DFT results

compound; symmetry; theory; volume [Å³ per atom]
Li2BrCl; P4/mmm; RPBE+D3; 19.1
monoclinic Ge2HfSi3N8; #6; PET-MAD-S 1.6+D3(BJ) (machine-learned potential); 11.9
triclinic LaMnFeIr2As12; #2; PET-OMat-S (machine-learned potential); 18.1
cubic Mn3ZnS4; #221; PET-OMat-S (machine-learned potential); 16.8